Computed values

Cs2Ba3W3Re2O20 (I41/a); r²SCAN; crystallographic density D<sub>x</sub>: 5.81 g/cm^3; energy relative to the most stable decomposition products: 19 meV per atom; cohesive energy (E<sub>coh</sub>): 5.97 eV/atom
Y2Co14B (P42/mnm); r²SCAN; crystallographic density D<sub>x</sub>: 7.95 g/cm^3; energy relative to the most stable decomposition products: 13 meV per atom; cohesive energy (E<sub>coh</sub>): 4.86 eV/atom; D(E<sub>F</sub>): 0.84 per eV per atom
Li<sub>4</sub>Cr<sub>5</sub>F<sub>30</sub> (P-1); r2SCAN+U+rVV10; crystallographic density D<sub>x</sub>: 3.23 g/cm^3; energy relative to the most stable decomposition products: 4 meV per atom
R8 Sn (R-3); GGA-PBEsol; crystallographic density D<sub>x</sub>: 6.53 g/cm^3; energy relative to the most stable decomposition products: 70 meV per atom; D(E<sub>F</sub>): 0.21 per eV per atom [observed: Sn (phase not stated): density = 7.3 g/cm³ (293 K, higher of two allotrope values)]
Mn<sub>3</sub>Pd<sub>6</sub>Bi (P2<sub>1</sub>/m); r²SCAN; crystallographic density D<sub>x</sub>: 10.57 g/cm^3; cohesive energy (E<sub>coh</sub>): 4.06 eV/atom; D(E<sub>F</sub>): 0.311 per eV per atom
Rb3LiHf11Te24 (P-1); r2SCAN+rVV10; crystallographic density D<sub>x</sub>: 6.63 g/cm^3; cohesive energy (E<sub>coh</sub>): 4.56 eV/atom
Al<sub>2</sub>S<sub>3</sub> (C2/m); r²SCAN; crystallographic density D<sub>x</sub>: 2.65 g/cm^3; cohesive energy (E<sub>coh</sub>): 4.42 eV/atom [observed: Al2S3 (P61): cohesive energy = 4.59 eV per atom (heats of formation); Al2S3 (γ, ordered-vacancy wurtzite type, trigonal): density = 2.36 g/cm³]
CrPt<sub>4</sub>Ga<sub>2</sub> (P-1); r²SCAN; crystallographic density D<sub>x</sub>: 15.22 g/cm^3; energy relative to the most stable decomposition products: 85 meV per atom; cohesive energy (E<sub>coh</sub>): 5.06 eV/atom; D(E<sub>F</sub>): 0.41 per eV per atom
RbNi<sub>2</sub>B<sub>2</sub> (Cmcm); r²SCAN; crystallographic density D<sub>x</sub>: 4.29 g/cm^3; energy relative to the most stable decomposition products: 8 meV per atom; cohesive energy (E<sub>coh</sub>): 4.68 eV/atom; D(E<sub>F</sub>): 0.26 per eV per atom
Ca<sub>3</sub>N<sub>4</sub> (P-1), spin-paired calculation; r²SCAN; crystallographic density D<sub>x</sub>: 2.75 g/cm^3; cohesive energy (E<sub>coh</sub>): 4.38 eV/atom; D(E<sub>F</sub>): 0.317 per eV per atom
Er2AgO4 (Cmce); r²SCAN; crystallographic density D<sub>x</sub>: 9.10 g/cm^3; energy relative to the most stable decomposition products: 22 meV per atom
Mg<sub>3</sub>W<sub>4</sub>Se<sub>4</sub>S<sub>4</sub>Cl<sub>6</sub> (P1); r2SCAN+rVV10; crystallographic density D<sub>x</sub>: 5.36 g/cm^3; energy relative to the most stable decomposition products: 17 meV per atom; cohesive energy (E<sub>coh</sub>): 4.69 eV/atom
CaMnSiH (P4/nmm); r²SCAN; crystallographic density D<sub>x</sub>: 3.28 g/cm^3; cohesive energy (E<sub>coh</sub>): 3.54 eV/atom; D(E<sub>F</sub>): 0.239 per eV per atom
Ni4Pt4Si8H (Cm), no spin; r²SCAN; crystallographic density D<sub>x</sub>: 9.36 g/cm^3; D(E<sub>F</sub>): 0.281 per eV per atom
permingeatite (Cu<sub>3</sub>SbSe<sub>4</sub>); r2SCAN+rVV10; crystallographic density D<sub>x</sub>: 5.84 g/cm^3; cohesive energy (E<sub>coh</sub>): 3.46 eV/atom; D(E<sub>F</sub>): 0.248 per eV per atom [observed: density = 6 g/cm³ (298 K, pycnometric)]
Y3Bi2I2 (R-3m); r2SCAN+D4; crystallographic density D<sub>x</sub>: 6.44 g/cm^3; energy relative to the most stable decomposition products: -8 meV per atom; D(E<sub>F</sub>): 0.22 per eV per atom
SrY<sub>2</sub>Ga<sub>2</sub>O<sub>7</sub> (I4/mmm); r2SCAN+rVV10; crystallographic density D<sub>x</sub>: 5.86 g/cm^3; energy relative to the most stable decomposition products: 56 meV per atom; cohesive energy (E<sub>coh</sub>): 6.10 eV/atom
VCu<sub>7</sub>P<sub>4</sub> (P-43m); r²SCAN; crystallographic density D<sub>x</sub>: 6.30 g/cm^3; energy relative to the most stable decomposition products: 9 meV per atom; cohesive energy (E<sub>coh</sub>): 4.03 eV/atom; D(E<sub>F</sub>): 0.16 per eV per atom
GaAlAs2 (Pmc21); r²SCAN; crystallographic density D<sub>x</sub>: 4.48 g/cm^3; energy relative to the most stable decomposition products: 13 meV per atom; cohesive energy (E<sub>coh</sub>): 3.57 eV/atom
BaZrN<sub>2</sub> (P4/nmm); r²SCAN; crystallographic density D<sub>x</sub>: 5.83 g/cm^3; energy relative to the most stable decomposition products: -136 meV per atom; cohesive energy (E<sub>coh</sub>): 5.86 eV/atom
HgWS<sub>2</sub> (P-6m2); r²SCAN; crystallographic density D<sub>x</sub>: 8.75 g/cm^3; energy relative to the most stable decomposition products: 26 meV per atom; cohesive energy (E<sub>coh</sub>): 4.24 eV/atom
Mg<sub>2</sub>Be<sub>3</sub>Te<sub>5</sub> (P2<sub>1</sub>); r2SCAN+rVV10; crystallographic density D<sub>x</sub>: 4.49 g/cm^3; energy relative to the most stable decomposition products: 43 meV per atom; cohesive energy (E<sub>coh</sub>): 3.43 eV/atom
Dy3CdO2(BH4)2Br4F (P3); r²SCAN; crystallographic density D<sub>x</sub>: 5.23 g/cm^3; energy relative to the most stable decomposition products: 43 meV per atom
In<sub>2</sub>TeSe<sub>4</sub> (C2/m); r2SCAN+rVV10; crystallographic density D<sub>x</sub>: 5.57 g/cm^3; cohesive energy (E<sub>coh</sub>): 3.13 eV/atom
tetragonal MnFeAs (P4/nmm); r²SCAN; crystallographic density D<sub>x</sub>: 7.03 g/cm^3; energy relative to the most stable decomposition products: 4 meV per atom; cohesive energy (E<sub>coh</sub>): 3.88 eV/atom; D(E<sub>F</sub>): 0.34 per eV per atom
LaAgO<sub>3</sub> (Pnma); r²SCAN; crystallographic density D<sub>x</sub>: 6.87 g/cm^3; energy relative to the most stable decomposition products: 58 meV per atom; cohesive energy (E<sub>coh</sub>): 5.00 eV/atom
Lu15CoTi8O40 (P1), no spin; r2SCANh; crystallographic density D<sub>x</sub>: 7.06 g/cm^3
HgSbF<sub>7</sub> (Pnma); r2SCAN+rVV10; crystallographic density D<sub>x</sub>: 4.87 g/cm^3; energy relative to the most stable decomposition products: 14 meV per atom; cohesive energy (E<sub>coh</sub>): 3.30 eV/atom
ZnAl<sub>2</sub>SiN<sub>4</sub> (Cm); r²SCAN; crystallographic density D<sub>x</sub>: 4.08 g/cm^3; energy relative to the most stable decomposition products: 5 meV per atom; cohesive energy (E<sub>coh</sub>): 5.36 eV/atom
WO<sub>2</sub> (I4/m); r²SCAN; crystallographic density D<sub>x</sub>: 9.50 g/cm^3; energy relative to the most stable decomposition products: 107 meV per atom; cohesive energy (E<sub>coh</sub>): 6.54 eV/atom [observed: WO2 (P21/c): density = 11.05 g/cm³, cohesive energy = 6.71 eV per atom (heats of formation)]
1T-NbTe<sub>2</sub>; rev-vdW-DF2; crystallographic density D<sub>x</sub>: 7.27 g/cm^3; energy relative to the most stable decomposition products: 41 meV per atom; D(E<sub>F</sub>): 0.73 per eV per atom [observed: NbTe2 (C2/m): density = 7.6 g/cm³]
NaMg<sub>6</sub>AlGe<sub>3</sub>O<sub>13</sub>(OH)F (P-1); r²SCAN; crystallographic density D<sub>x</sub>: 3.69 g/cm^3; energy relative to the most stable decomposition products: 26 meV per atom; cohesive energy (E<sub>coh</sub>): 5.14 eV/atom